Computed values

* Ga3Nb5 (I4/mcm, tetragonal): r2SCAN rms displacement along one axis at 298 K (Nb) 0.065 Å, rms displacement along one axis at 298 K (Ga) 0.071 Å
* lanthanum tantalate (LaTaO4) (C2/c, monoclinic): r2SCAN cohesive energy with spin-orbit coupling 7.30 eV/atom
* P3Ru (P-1, triclinic): r2SCAN with spin–orbit coupling (remark: The undoped crystal's own electrons and holes change the coefficient by 10 μV/K or more up to 10¹⁸ per cm³ at 900 K, and the second set's often at heavier doping and lower temperature too. Those values hang on the gap, and on giving electrons and holes the same relaxation time. r2SCAN usually makes a gap too narrow. HSE06 gives these bands a gap of 1.91 eV) undoped Seebeck coefficient (600 K) -443 μV/K, undoped Seebeck coefficient (900 K) -292 μV/K
* PbC4NH5S2 (P-1, triclinic): r2SCAN electronic permittivity 4.53, ionic permittivity 4.55, refractive index 2.13, birefringence 0.477, reflectance below the gap 0.130, electronic polarisability 22.1 Å³ per formula unit